Calculated properties

With r2SCAN+U shifted to the HSE06 gap, we obtain for Sr3CoTaO7 (No. 42) an a-axis refractive index at 589 nm of 2.24, an index of refraction along b at a wavelength of 589 nm of 2.15 and a refractive index n in the crystallographic c direction at λ = 589 nm of 2.09.